(2×1) reconstruction of clean Si(001), band of the wag of H bonded to Ge and Si (mixed with the torsion of GeH2 bonded to Ge; one mode per cell) at the reacting site after the step Ge2H6(g) → Ge2H5* + H* (at neighbouring atoms of two dimers in one row (bare Si and bare Ge)), 2.4 nm² cell; r2SCAN+rVV10 (remark: not checked against measurements; the product may have lower forms); infrared band strength per cell for out-of-plane polarisation 0.0 km/mol
Ga-Zn-O in the amorphous phase (Ga:Zn at. ratio 1:2), O atom (bonded to 1 Ga and 2 Zn; 1.89 Å from the defect) at interstitial H (charge +1; as a hydroxyl; nearest metals Ga at 2.5 Å, Zn at 2.5 Å, Zn at 2.8 Å, Ga at 3.0 Å and Zn at 3.3 Å); LAK on r2SCAN geometries (remark: such values missed their lab check; a learned potential made the glass; includes a lasting rearrangement of the glass); ¹⁷O C_Q 3.62 MHz
GaN (gallium nitride), Mg-for-Ga substitution next to a B-for-Ga substitution (Mg(Ga)–B(Ga)), charge 0, C1 symmetry, local vibrational mode: the 2nd highest of 9; HSE06 at r2SCAN's lattice; harmonic wavenumber ν̃ 910 cm-1
reaction Si2H6* → 2 SiH3* on Si-terminated tetragonal MoSi2(112) precovered with 3.6 (Cp) per nm², 1.65 nm² cell; harmonic transition-state theory on RPBE//rev-vdW-DF2 (remark: the layer rearranges into a higher form than its reference, and a lower one may exist; the barrier may be too high, as the path starts above the reactants' lowest state; the search may have missed a lower arrangement of the layer); lg(k_rev/s⁻¹) at 300 °C, site-normalised, unit coverages -2.9
alpha-alumina, Re-for-Al substitution (Re(Al)), net spin 3 μB at charge +1 and 2 μB at charge 0; hybrid DFT (HSE06); transition level ε(+/0) measured from the VBM 4.75 eV; transition level ε(+/0) measured down from the CBM 3.37 eV
TiN (titanium nitride) in Fm-3m, brittle cleavage along a (100) sheet of B solutes occupying N lattice sites, 2.79 B per nm² or 1 per 4 primitive cells of the plane, neutral cell, cut between atomic planes 2.12 Å apart, with Ti and N outermost on both sides; DFT (r2SCAN); tensile stress across the cleavage plane when rigidly opened by 0.25 Å 28.8 GPa; tensile stress across the cleavage plane when rigidly opened by 0.39 Å 31.4 GPa; tensile stress across the cleavage plane when rigidly opened by 0.45 Å 31.2 GPa; tensile stress across the cleavage plane when rigidly opened by 0.65 Å 27.4 GPa; tensile stress across the cleavage plane when rigidly opened by 0.9 Å 20.1 GPa; tensile stress across the cleavage plane when rigidly opened by 1.4 Å 9.13 GPa
elementary step Ni(PF3)4* + * → Ni(PF3)3* + PF3* on Al-terminated Ni2Al3(10-11); harmonic transition-state theory on RPBE//rev-vdW-DF2 (remark: an adsorbate has partly split; only an estimate, as no saddle converged); lg(k_rev/s⁻¹) at 300 °C, site-normalised, unit coverages -14.0
Ga-Zn-O in the amorphous phase (Ga:Zn at. ratio 1:1), Zn atom (bonded to 4 O and 1 H; to 4 O without the defect; 1.46 Å from the defect) at an O vacancy holding one H (charge -1; as H on metal; the missing O was bonded to 1 Ga and 2 Zn; nearest metals Zn at 1.5 Å, Zn at 2.1 Å, Ga at 2.7 Å, Ga at 2.9 Å and Ga at 3.4 Å); HSE06 on r2SCAN geometries (remark: such values missed their lab check; a learned potential made the glass; metals trap two of the electrons); C_Q(⁶⁷Zn) 39.0 MHz